{"formula": "LuY2IrI3", "sg": "P21/m", "xc": "r2SCAN+rVV10", "average volume per atom [Å3/atom]": 31.4}
{"formula": "Li3PtSi", "sg": "R3m", "xc": "DFT-PBEsol", "calculated bandgap [eV]": 0.00}
{"formula": "Ag2SnBr6", "sg": "Cm", "xc": "r2SCAN+rVV10", "magnetic moment per atom [μ_B/atom]": 0.00}
{"formula": "RbTl3(TeO3)2", "sg": "P21", "xc": "G₀W₀@r2SCAN (with r2SCAN's spin-orbit coupling added)", "calculated direct bandgap E_g,dir (G0W0 with SOC) [eV]": 3.78, "calculated G₀W₀+SOC gap difference E_g(direct) − E_g(fundamental) [eV]": 0.26}
{"formula": "stannous oxalate (SnC2O4)", "sg": "C2/c", "xc": "r2SCAN, of the electrons alone, at long wavelengths", "birefringence": 0.159, "optical refractive index": 1.838}
{"formula": "BaPbBr3Cl", "sg": "P21/m", "xc": "DFT-r2SCAN", "density ρ [g/cm^3]": 5.51, "energy relative to competing phases [meV per atom]": 27, "cohesion energy [eV atom⁻¹]": 3.59}
{"formula": "marcasite-type iron diselenide", "xc": "DFT-r2SCAN", "static k value": 23.1}
{"formula": "RbAlSiTe4", "sg": "P4/nbm", "xc": "r2SCAN+rVV10", "calculated bandgap [eV]": 1.30}